Calculations on the etch step (*O)2SiF2 + H2O(g) + H2O(g) → (*O)SiF2(OH) + *OH + H2O(g) (H2O breaking the Si-O back bond, with a second H2O as the proton's relay) on α-quartz SiO2(0001) with 9.7 geminal silanols per nm² (1.44 nm² cell) with r²SCAN+rVV10 yield a ZPE correction to the activation energy from the adsorbed state of -0.03 eV, a ZPE correction to the transition-state energy relative to the separated reactants of 0.16 eV, an E_coads(with ZPE) − E_coads(without ZPE) for both molecules before reaction of 0.19 eV and a ZPE contribution to the overall reaction energy (reactants and products both separated) of 0.10 eV.
Calculations on the etch step (*Si)(*SiH)2SiH + HCl(g) → (*SiH)2SiHCl + *SiH (HCl breaking the Si-Si back bond) on Si(110), with one H on each top Si atom (1.25 nm² cell) with r²SCAN+rVV10 yield a ZPE correction to the activation energy from the adsorbed state of -0.06 eV, a ZPE correction to the transition-state energy relative to the separated reactants of -0.05 eV, a ΔE_ZPE of adsorption into the pre-reaction state of 0.01 eV and a ΔE_ZPE for forming the product from the separated reactants of 0.06 eV.
Calculations on the etch step (*GeF)(*Si)2SiF + HF(g) → (*Si)2SiF2 + *GeHF (HF breaking the Si-Ge dimer bond) on F-terminated Si0.5Ge0.5(100)-(2×1) with one F per dimer atom (scission of the 2.47 Å bond at the Si center initially coordinated by one F (1.60 Å), two Si (2.35, 2.36 Å) and one Ge (2.47 Å), 1.22 nm² cell) with r²SCAN+rVV10 (remark: one random arrangement of the alloy) yield a ZPE correction to the activation energy from the adsorbed state of -0.08 eV, a ZPE correction to the transition-state energy relative to the separated reactants of 0.00 eV, a ΔE_ZPE of adsorption into the pre-reaction state of 0.08 eV and a ΔE_ZPE for forming the product from the separated reactants of 0.04 eV.
With r²SCAN+rVV10, we obtain for the reaction H(g) + Cl* → HCl(g) (abstraction by a radical) at a surface Si atom at a step's edge on otherwise H-covered 4H-SiC(000-1) with bilayer steps (a neighbouring Si bears H, 2.62 nm² cell) a zero-point energy correction to the activation energy from the adsorbed state of 0.03 eV, a zero-point energy correction to the transition-state energy relative to the separated reactants of 0.05 eV, a ZPE(adsorbed state before reaction) − ZPE(separated reactants) of 0.03 eV and a ΔE_ZPE of the overall reaction, from separated reactants to separated products of 0.13 eV.
Calculations on the reaction H* + H* → H2(g) (recombinative desorption) at two bonded surface atoms (Ge-H and Ge-H) on H-covered Ge(110) (1.36 nm² cell) with r²SCAN+rVV10 yield a zero-point vibrational energy correction to the barrier height of -0.11 eV and a ΔZPE of reaction (to separated products) of -0.14 eV.
With r²SCAN+rVV10, we obtain for the reaction O-H* + Ti(NMe2)4 → O-Ti(NMe2)3* + HNMe2 (first ligand exchange) on hydroxylated monoclinic ZrO2(-111), with 4.5 bridging OH per nm² (1.33 nm² cell) a zero-point energy correction to the activation energy from the adsorbed state of -0.09 eV, a zero-point energy correction to the transition-state energy relative to the separated reactants of -0.06 eV, a ZPE(adsorbed state before reaction) − ZPE(separated reactants) of 0.03 eV and a ΔE_ZPE of the overall reaction, from separated reactants to separated products of 0.02 eV.
Calculations on the etch step (*N)3Si(NH2) + HF(g) + HF(g) → (*N)2SiF(NH2) + *NH + HF(g) (HF breaking the Si-N back bond, with a second HF as the proton's relay) on amorphous Si3N4 with 4.3 NH2 and 4.3 NH per nm² (initial Si site coordination: 4 N at 1.73/1.73/1.79/1.79 Å, A_cell = 1.16 nm²) with r²SCAN+rVV10 (remark: one patch of a glass that a learned potential made; one site of one small amorphous model; the saddle may be that of another motion; the surface is metastable, as it has a lower form) yield a zero-point correction to the activation barrier from the adsorbed state of -0.03 eV and a zero-point energy correction to the transition-state energy, relative to the separated reactants of 0.14 eV.
With r²SCAN+rVV10, we obtain for the etch step *Hf + *OH + HF(g) + NH3(g) → *Hf-F + H2O(g) + NH3(g) (HF turning OH into H2O, with NH3 as the proton's relay) on aminated monoclinic HfO2(001), with 3.8 bridging NH2 and 3.8 bridging OH per nm² (surface area of 1.06 nm² per cell) (remark: the surface is metastable, as it has a lower form) a zero-point correction to the activation barrier from the adsorbed state of -0.07 eV, a zero-point energy correction to the transition-state energy, relative to the separated reactants of 0.11 eV and a zero-point vibrational energy correction to the coadsorption energy of both reactants before reaction of 0.19 eV.
With r²SCAN+rVV10, we obtain for the reaction H* + H* → H2(g) (recombinative desorption) at neighbouring atoms of two dimers in one row (Si-H and Si-H) on otherwise clean Si0.75Ge0.25(001)-2×1 (2.41 nm² cell) (remark: one random arrangement of the alloy) a zero-point vibrational energy correction to the barrier height of -0.10 eV and a ΔZPE of reaction (to separated products) of -0.16 eV.